## Hf2ZrSnO8 (Pm)
WC results
remark: doubtful: it includes the strain energy of another functional's geometry
formation energy referenced to the P21/m phases of HfZrO4 and HfSnO4: 9.544 meV/atom

## magnesium metagermanate (MgGeO3) (P1), Va_Mg^0 (6-fold site), 30-atom supercell, elemental reference states
SevenNet-0 (machine-learned potential) results
formation energy E_f: 7.11 eV

## B20 manganese silicide (P213)
DFT-PBEsol results
total magnetic moment per atom: 0.45 μB/atom
measured: saturation moment per atom = 0.2 μB (below Curie temperature)

## ordered Na2Si0.5Ge0.5O3 (Cm), Va_Na^0 (site 2 of 4), periodic cell with 24 atoms
revPBE results
net spin magnetisation per cell: 0.999 μB
highest spin magnetic moment among all atomic sites: 0.208 μB

## WSeTe (P-6m2), In_W (next to 6 Se), 1 out of 8
r2SCAN+rVV10 results
remark: doubtful: it includes the strain energy of another functional's geometry
substitutional energy: 2.98 eV

## Ga3PAsSb (P3m1), Se_Sb, 1 out of 4
PET-OMat-S (machine-learned potential) results
substitutional energy: -0.75 eV

## Ag2CuSn (Pmn21), (100) surface, 4.6 Å film
DFT-r2SCAN results
calculated energy gap: 0.00 eV

## chalcopyrite CuInSe2 (I-42d), (110) surface, 8.2 Å film
DFT-HSE06 results
EA: 4.11 eV
measured: CuInSe2 (chalcopyrite, I-42d): electron affinity = 4.58 eV (300 K)

## Hf2CN (P-3m1)
DFT-PBE results
mean density of states in a window of roughly ±0.2 eV centred on E_F: 0.287 states/eV per atom
mean Fermi velocity ⟨v_F⟩: 5.555 10⁵ m/s

## LaFeSi (P4/nmm)
DFT-PBE results
remark: doubtful: it includes the strain energy of another functional's geometry
heat of formation: -0.51 eV/atom

## CuSe2 (Pnnm), (100) surface, 7.4 Å film
DFT-PBEsol results
mean density of states in a window of roughly ±0.2 eV centred on E_F: 0.595 states/eV per atom

## NiCu2Au (P2/m)
EAM (force field) results
arithmetic mean of the Voigt and Reuss shear moduli: 28.37 GPa
Young's modulus E in the Hill approximation: 78.50 GPa
maximum zone-centre phonon frequency ω_max of the modelled cell: 237.4 1/cm
formation energy referenced to the R-3m phases of NiCu3 and NiAu3: -57.35 meV/atom
ν (Hill average): 0.384
polycrystalline longitudinal elastic wave velocity v_l: 3.507 km s⁻¹